Crystal & Space group & System & Functional & Remark & Result & experimental value \\
\hline
thallium sodium silver oxide (TlNa$_2$AgO$_2$) & I4/mmm & - & DFT-PBEsol & - & C33 79.73 GPa; C44 11.67 GPa; Poisson's ratio (Voigt–Reuss–Hill average) 0.329; longitudinal acoustic velocity (polycrystalline average) 3.329 km/s; transverse acoustic velocity v$_T$ in polycrystalline form 1.681 km/s; elastic Debye temperature θ$_D$ 219.7 K & - \\
rhombohedral UGd$_6$O$_{12}$ & - & - & DFT-PBEsol & - & density 8.356 g/cm³; mean nearest-neighbor separation 2.182 Å; a-axis length 10.00 Å; lattice parameter c 9.455 Å; average nearest-neighbor distance at the 7-coordinate Gd site 2.374 Å & - \\
tantalum cobalt iridium silicide (Ta$_2$CoIrSi$_2$) & P-4m2 & - & optB88-vdW & doubtful: it includes the strain energy of another functional's geometry & formation enthalpy -0.61 eV atom⁻¹ & - \\
VO2 & Pnnm & on the lattice of MnO2 & WC & - & magnetic moment per atom 0.33 Bohr magnetons per atom & - \\
SnSiSe & P4/nmm & - & DFT-r2SCAN & - & N(E) within ~0.2 eV of E$_F$ 0.259 states/eV per atom & - \\
Mg-Ru-In compound Mg$_5$Ru$_4$In & P4/mmm & - & DFT-r2SCAN & - & C33 115.7 GPa; C44 62.58 GPa; Poisson's ratio (Voigt–Reuss–Hill average) 0.296 & - \\
Sc3Hf2NbIr6 & Cmmm & - & DFT-PBEsol & - & volume per atom 16.4 Å^3/atom & - \\
yttrium nickel zinc germanide (Y$_2$Ni$_3$ZnGe$_4$) & P-4m2 & P = 8 GPa & DFT-r2SCAN & - & dilatation ΔV/V -5.582 % & - \\
In$_7$P$_2$AsSb$_4$ & R3m & - & PET-MAD-S 1.6 (machine-learned potential) & without LO-TO splitting & highest optical phonon frequency at Γ 315 1/cm & - \\
Zn$_3$Cd$_3$SeTe$_5$ & P2/m & - & PET-OMAD-S (machine-learned potential) & - & volume per atom 24.1 Å^3/atom & - \\
rubidium ytterbium selenide (RbYbSe$_2$) & R-3m & in the unit cell of RbEuSe$_2$ & DFT-HSE06 & 4f levels left out & calculated minimum direct band gap 3.601 eV & - \\
Sc-Mn-Ga compound Sc$_2$MnGa & P4/mmm & - & MS-B86bl & - & magnetic moment per atom 0.72 Bohr magnetons per atom & - \\
ordered Sn$_{1.5}$Ge$_{2.5}$Pb$_3$ & Cm & - & PET-MAD-S 1.6 (machine-learned potential) & - & wavenumber of the lowest-lying optical phonon at the Brillouin zone centre (negative if imaginary) 16.14 1/cm & - \\
B$_6$As & R-3m & +0.75% shear, axes [0001] and [11-20] & HSE06@PBE & - & calculated energy band gap 3.37 eV & unstrained B6As (R-3m): band gap = 3.2 eV \\
copper tin silicide (Cu$_5$SnSi) & P4/mmm & - & PBEsol+D3 & - & N(E) within ~0.2 eV of E$_F$ 0.292 states/eV per atom & - \\
MoRuIrO6 & P-3m1 & P-3m1 order with 33% unlike pairs & MACE-MPA-0 (machine-learned potential) & not the ground state & transverse acoustic velocity v$_T$ in polycrystalline form 3.598 km/s; elastic Debye temperature θ$_D$ 554.7 K & - \\